Computed values

free-standing (001) slab of antipolar orthorhombic (Pbca) ZrO2 with 6 cation layers, indexed on a 10.1 × 5.3 × 5.1 Å cell, bare, doped with 2 La for Zr and 1 O vacancy per 53 Å² cell, dopants in the outermost cation layer
functional: LDA on r2SCAN+rVV10 geometries
remark: not checked against measurements
solution energy (taking up hexagonal La2O3 and giving off monoclinic ZrO2): -0.807 eV per La
change on doping in the vacuum-level step (face near the dopants minus far face): -1.18 eV